{"formula": "α-cristobalite SiO2(101) with 4.9 single silanols per nm²", "case": "band of the O-C stretch of CH3 bonded to O (mixed with the bend of OH bonded to Hf and Si; the lower in wavenumber of 2 such; one mode per cell) at the reacting site after the step O-Hf(OMe)3* + H2S → O-Hf(OMe)2(SH)* + MeOH (earlier: Hf(OMe)4 monomer binds at O-H and loses OMe as MeOH), 1.6 nm² cell", "xc": "rev-vdW-DF2", "remark": "not checked against measurements; the product may have lower forms", "IR intensity per cell with the field normal to the surface [km/mol]": 21}